First-principles data

With PET-OMat-S (machine-learned potential), we obtain for monoclinic ordered Pt₃Si₀.₇₅Ge₀.₂₅ (space group Cm) a formation energy of -0.46 eV per atom.